First-principles data

HgBr2 [P42/mnm] / r2SCAN+rVV10 / density: 6.20 g/cm³ / energy above competing phases: 29 meV/atom / cohesive energy: 1.75 eV/atom; vs experiment: HgBr2 (Cmc21): density = 6.05 g/cm³ (298 K), cohesive energy = 1.57 eV per atom (heats of formation)
BiCdO2I [Cmcm] / r2SCAN+rVV10 / lowest optical vibration at Γ: -19 cm⁻¹ / highest vibration at Γ, with the longitudinal shift: 575 cm⁻¹
barium squarate (BaC₄O₄) [C2/m] / r2SCAN+rVV10 / lowest optical vibration: 114 cm⁻¹ / highest vibration at Γ, with the longitudinal shift: 1818 cm⁻¹ / total width of the hyperbolic ranges: 326 cm⁻¹ / lowest polar vibration: 114 cm⁻¹
NaTmTl4Pb2 [I4/mmm] / PBEsol, fully quasi-harmonic / mean linear thermal expansion at 300 K in the full quasi-harmonic approximation by PBEsol: 31.3 10⁻⁶/K
coesite (SiO2) [C2/c] / r2SCAN / electronic permittivity by r2SCAN: 2.54; vs experiment: SiO2 (amorphous): electronic permittivity = 2.13 (293 K, square of refractive index)
NaSnN [P6₃mc] / r2SCAN / electronic permittivity by r2SCAN: 7.43
Y2C2HCl [Cm] / r2SCAN with the coupling to phonons / Sommerfeld coefficient γ in r2SCAN: 7.31 mJ/(mol K²)
YPd₂Al [Fm3̄m] / r2SCAN / share of sunlight that a flat surface absorbs: 32 % / plasmonic quality −ε1/ε2 at 633 nm: 1.47 / reflectance at 633 nm: 69 % / transmittance of daylight through a film 10 nm thick: 62 %
Ti2NbIn [P4/mmm] / r2SCAN / density: 6.89 g/cm³ / energy above competing phases: -19 meV/atom / cohesive energy: 4.75 eV/atom / states at Fermi level: 0.87 per eV per atom
SrNiP [P6̄m2] / r2SCAN / density: 4.95 g/cm³ / energy above competing phases: 51 meV/atom / cohesive energy: 4.23 eV/atom / states at Fermi level: 0.53 per eV per atom
AlGeI4Br2 [I-42m] / r2SCAN+rVV10 / theoretical least direct gap: 1.91 eV
AgSnF₅ [I4̄] / HSE06 / theoretical band gap: 3.63 eV